First-principles data

- KCuMnS2 [No. 119]: WC (remark: doubtful: it includes the strain energy of another functional's geometry) energy of formation -0.79 eV/atom